Computed values

We ran r2SCAN+U on NiTaO4 in No. 109 and found that its largest atomic magnetic moment is 1.17 μB, its net magnetization is 0.18 T and its energy of the lowest non-ferromagnetic order relative to the ferromagnetic state is 38 meV per magnetic atom. We ran r2SCAN+rVV10 on Cr2ZrGeTe6 in No. 43 and found that its largest atomic magnetic moment is 3.19 μB, its net magnetization is 0.25 T and its energy of the lowest non-ferromagnetic order relative to the ferromagnetic state is 24 meV per magnetic atom.